Computed values

FePdAs₆ (No. 12) was studied in r²SCAN, where its states at the Fermi level per eV per atom of its element (Fe 3d) equals 0.022, its states at the Fermi level per eV per atom of its element (Pd 4d) equals 0.021, its states at the Fermi level per eV per atom of its element (As 4s) equals 0.003 and its states at the Fermi level per eV per atom of its element (As 4p) equals 0.008.
Within r2SCAN+rVV10, PtPSe₄ (No. 12) is found to have a states at the Fermi level per eV per atom of its element (Pt 5d) of 0.29, a states at the Fermi level per eV per atom of its element (P 3p) of 0.050 and a states at the Fermi level per eV per atom of its element (Se 4p) of 0.43.